PbCdSe2 (P3m1, no. 156) was studied in MACE-MPA-0 (machine-learned potential), where its C11 equals 37.90 GPa, its C12 equals 23.34 GPa, its C13 equals 24.45 GPa, its C33 equals 50.55 GPa and its C44 equals -6.45 GPa.

CeTi2Sn2Sb (P4mm, no. 99) was studied in MACE-MPA-0 (machine-learned potential), where its C11 equals 82.01 GPa, its C12 equals 59.54 GPa, its C13 equals 30.42 GPa, its C33 equals 68.61 GPa and its C44 equals -53.73 GPa.

Within SevenNet-0 (machine-learned potential), NaAg4Bi2 (R-3m) is found to have a C11 of 80.24 GPa, a C12 of 53.14 GPa, a C13 of 36.89 GPa, a C33 of 44.35 GPa and a C44 of 8.80 GPa.

Within MACE-MPA-0 (machine-learned potential), RuSi2 (Fm-3m, no. 225) (on the lattice of NiSi2) is found to have a C11 of 186.6 GPa, a C12 of 269.0 GPa and a C44 of 0.42 GPa.

Within rev-vdW-DF2, B2NP (P-6m2, no. 187) (on the lattice of B2NAs) (remark: doubtful) is found to have a C11 of 149.2 GPa, a C12 of 272.8 GPa, a C13 of -10.69 GPa, a C33 of 28.81 GPa and a C44 of 20.12 GPa.

silver(I) oxide (Fm-3m, no. 225) was studied in DFT-PBE, where its C11 equals 131.3 GPa, its C12 equals 71.87 GPa and its C44 equals -6.65 GPa.

Within MACE-MPA-0 (machine-learned potential), W5Co2MnNi2 (P4/mmm) is found to have a C11 of 224.5 GPa, a C12 of 328.4 GPa, a C13 of 201.7 GPa, a C33 of 397.1 GPa and a C44 of 84.83 GPa.

KSe3Cl (R3m) was studied in MACE-MPA-0 (machine-learned potential), where its C11 equals 3.71 GPa, its C12 equals 49.46 GPa, its C13 equals 2.85 GPa, its C33 equals 23.85 GPa and its C44 equals -13.47 GPa.

Within MACE-MPA-0 (machine-learned potential), Pt3Ni4Ge3Si (P3m1) is found to have a C11 of 196.9 GPa, a C12 of 150.2 GPa, a C13 of 120.1 GPa, a C33 of 116.7 GPa and a C44 of -4.20 GPa.

WVF6Cl2 (Fm-3m, no. 225) was studied in PET-OMat-S (machine-learned potential), where its C11 equals 26.49 GPa, its C12 equals 64.32 GPa and its C44 equals -72.32 GPa.

Within MACE-MPA-0 (machine-learned potential), lanthanum lutetium oxide (P-3m1, no. 164) is found to have a C11 of 179.3 GPa, a C12 of 152.7 GPa, a C13 of 83.75 GPa, a C33 of 159.7 GPa and a C44 of 56.84 GPa.

Within PET-MAD-S 1.6 (machine-learned potential), In2AlN2As (P3m1, no. 156) (remark: doubtful: the cell is unstable against strain in DFT) is found to have a C11 of 150.3 GPa, a C12 of 80.31 GPa, a C13 of 9.46 GPa, a C33 of 44.16 GPa and a C44 of -35.67 GPa.

LuYSn6 (P4/mmm, no. 123) was studied in SevenNet-0 (machine-learned potential), where its C11 equals 58.90 GPa, its C12 equals 60.70 GPa, its C13 equals 56.03 GPa, its C33 equals 60.94 GPa and its C44 equals 10.20 GPa.

Ag2CdSn (P3m1, no. 156) was studied in MACE-MPA-0 (machine-learned potential), where its C11 equals 63.67 GPa, its C12 equals 45.09 GPa, its C13 equals 40.31 GPa, its C33 equals 59.89 GPa and its C44 equals -3.38 GPa.

Ca2AsF (P-3m1, no. 164) was studied in PET-MAD-S 1.6 (machine-learned potential), where its C11 equals 80.92 GPa, its C12 equals 16.66 GPa, its C13 equals 3.46 GPa, its C33 equals 95.91 GPa and its C44 equals -19.34 GPa.

ScGa3Al2As6 (P3m1, no. 156) was studied in DFT-PBEsol (remark: doubtful: the cell is unstable against strain in DFT), where its C11 equals 113.4 GPa, its C12 equals 44.70 GPa, its C13 equals 37.86 GPa, its C33 equals 137.7 GPa and its C44 equals -11.95 GPa.

Within CHGNet 0.3.0 (machine-learned potential), rock-salt tin(II) sulfide (on the lattice of PbS) is found to have a C11 of 42.92 GPa, a C12 of 54.73 GPa and a C44 of 7.16 GPa.

Within DFT-PBE, KSrN (P42/mmc, no. 131) (remark: doubtful: the cell is unstable against strain in DFT) is found to have a C11 of 56.99 GPa, a C12 of 52.47 GPa, a C13 of 0.72 GPa, a C33 of 48.32 GPa and a C44 of -70.09 GPa.

Within MACE-MPA-0 (machine-learned potential), Pd3AuInSn (P3m1) is found to have a C11 of 156.7 GPa, a C12 of 105.4 GPa, a C13 of 75.70 GPa, a C33 of 175.8 GPa and a C44 of 13.79 GPa.

ordered Ba0.5Sr0.5O (R-3m, no. 166) was studied in PBE+D3(BJ) (remark: doubtful: the cell is unstable against strain in DFT), where its C11 equals 58.45 GPa, its C12 equals 20.93 GPa, its C13 equals 23.32 GPa, its C33 equals 144.3 GPa and its C44 equals -43.14 GPa.

Cd2SbCl (R-3m) was studied in PET-OMat-S (machine-learned potential), where its C11 equals 30.93 GPa, its C12 equals 44.19 GPa, its C13 equals 27.24 GPa, its C33 equals 43.04 GPa and its C44 equals -0.92 GPa.

Within SevenNet-l3i5 (machine-learned potential), RuNi2Sn (Fm-3m, no. 225) is found to have a C11 of 174.1 GPa, a C12 of 193.6 GPa and a C44 of 63.48 GPa.

Within MACE-MPA-0 (machine-learned potential), Au4Cu2Pd3In3 (P3m1, no. 156) is found to have a C11 of 70.61 GPa, a C12 of 88.30 GPa, a C13 of 69.89 GPa, a C33 of 117.6 GPa and a C44 of 24.51 GPa.

Within PET-OMAD-S (machine-learned potential), Hg3Sb (Fm-3m) is found to have a C11 of 50.49 GPa, a C12 of 52.14 GPa and a C44 of -4.91 GPa.

Within DFT-PBEsol, CsInCl4 (R-3m, no. 166) (remark: doubtful: the cell is unstable against strain in DFT) is found to have a C11 of 13.28 GPa, a C12 of 51.84 GPa, a C13 of 21.58 GPa, a C33 of 34.27 GPa and a C44 of 16.25 GPa.

Within DFT (LDA), HfSi5N8 (I-4, no. 82) (remark: doubtful: the cell is unstable against strain in DFT) is found to have a C11 of 151.9 GPa, a C12 of 408.0 GPa, a C13 of 192.9 GPa, a C33 of 268.1 GPa and a C44 of 120.3 GPa.

Within MACE-MPA-0 (machine-learned potential), Ga3BIn (Pm-3m, no. 221) is found to have a C11 of 43.65 GPa, a C12 of 53.64 GPa and a C44 of 9.26 GPa.

CuZnH3 (Pm-3m, no. 221) was studied in DFT-PBEsol (remark: doubtful: the cell is unstable against strain in DFT), where its C11 equals 84.62 GPa, its C12 equals 80.87 GPa and its C44 equals -46.71 GPa.

CsCl-type nickel beryllide was studied in DFT-r2SCAN (remark: doubtful), where its C11 equals 275.8 GPa, its C12 equals 157.3 GPa, its Voigt-Reuss-Hill Poisson ratio ν_VRH equals 0.274 and its longitudinal wave velocity of the polycrystalline aggregate equals 7.208 km s⁻¹.

Within PET-OMat-S (machine-learned potential), face-centered cubic tantalum metal (remark: doubtful: the cell is unstable against strain in DFT) is found to have a C11 of 49.51 GPa, a C12 of 213.1 GPa and a C44 of 25.32 GPa.

NbAg7 (Im-3m, no. 229) was studied in PET-MAD-S 1.6 (machine-learned potential) (remark: doubtful: the cell is unstable against strain in DFT), where its C11 equals 85.62 GPa, its C12 equals 107.9 GPa and its C44 equals 59.69 GPa.

Within BLYP, B2 RuTa (remark: doubtful: the cell is unstable against strain in DFT) is found to have a C11 of 121.1 GPa, a C12 of 296.0 GPa and a C44 of 62.94 GPa.